First-principles data

Task: estimate the r2SCAN result for MgCuGa (F-43m).
Answer: E_f -0.09 eV atom⁻¹